Ta4SrNa3O12 (Im-3) | r2SCAN | root-mean-square band velocity at E_F: 5.10 10⁵ m/s | a-axis plasma frequency: 2.92 eV | plasma frequency for light polarized along b: 2.92 eV | Drude plasma frequency for E ∥ c: 2.92 eV
antifluorite Rh2P | r2SCAN | root-mean-square band velocity at E_F: 9.14 10⁵ m/s | a-axis plasma frequency: 6.88 eV | plasma frequency for light polarized along b: 6.88 eV | Drude plasma frequency for E ∥ c: 6.88 eV
Ga3Ag (R-3m) | r2SCAN | root-mean-square band velocity at E_F: 12.86 10⁵ m/s | a-axis plasma frequency: 9.42 eV | plasma frequency for light polarized along b: 9.42 eV | Drude plasma frequency for E ∥ c: 6.62 eV
MnW2B2 (P4/mbm) | r2SCAN | root-mean-square band velocity at E_F: 4.62 10⁵ m/s | a-axis plasma frequency: 4.28 eV | plasma frequency for light polarized along b: 4.28 eV | Drude plasma frequency for E ∥ c: 3.66 eV
L12 Pd3Ti (Pm-3m) | r2SCAN | root-mean-square band velocity at E_F: 3.57 10⁵ m/s | a-axis plasma frequency: 2.63 eV | plasma frequency for light polarized along b: 2.63 eV | Drude plasma frequency for E ∥ c: 2.63 eV
L12 Zn3Ti (Pm-3m) | r2SCAN | root-mean-square band velocity at E_F: 3.68 10⁵ m/s | a-axis plasma frequency: 3.81 eV | plasma frequency for light polarized along b: 3.81 eV | Drude plasma frequency for E ∥ c: 3.81 eV
IrRh2 (Immm) | r2SCAN | root-mean-square band velocity at E_F: 5.94 10⁵ m/s | a-axis plasma frequency: 8.90 eV | plasma frequency for light polarized along b: 8.31 eV | Drude plasma frequency for E ∥ c: 7.98 eV
V2SiAs (P-6m2) | r2SCAN | root-mean-square band velocity at E_F: 2.29 10⁵ m/s
Hg2CsF6 (Fm-3m) | r2SCAN | root-mean-square band velocity at E_F: 4.76 10⁵ m/s | a-axis plasma frequency: 2.82 eV | plasma frequency for light polarized along b: 2.82 eV | Drude plasma frequency for E ∥ c: 2.82 eV
AlTa4HfGe2 (I4/mcm) | r2SCAN | root-mean-square band velocity at E_F: 3.65 10⁵ m/s | a-axis plasma frequency: 3.03 eV | plasma frequency for light polarized along b: 3.03 eV | Drude plasma frequency for E ∥ c: 2.79 eV
Al4Co (Cmmm) | r2SCAN | root-mean-square band velocity at E_F: 7.83 10⁵ m/s | a-axis plasma frequency: 5.84 eV | plasma frequency for light polarized along b: 3.62 eV | Drude plasma frequency for E ∥ c: 4.31 eV
OsPaGe (Pnma) | r2SCAN | root-mean-square band velocity at E_F: 2.12 10⁵ m/s